Simulation summary

the gas-phase protolysis Rh(acac)(cod) + (CH3)2NNH2 → Rh(CH3N(CH3)NH)(cod) + Hacac (Hacac: acetylacetone (enol), acac: acetylacetonate, cod: 1,5-cyclooctadiene) was studied in ωB97X-D3(BJ), where its length of the newly formed Rh–N bond in the first product equals 2.01 Å, its Mayer bond order of the first product's new rhodium–nitrogen bond equals 1.10, its partial atomic charge (Hirshfeld) on Rh in product 1 equals 0.27 e, its distance between the newly bonded H and O atoms in the second product equals 1.01 Å and its Mayer bond index for the H-O bond formed in the second product equals 0.86.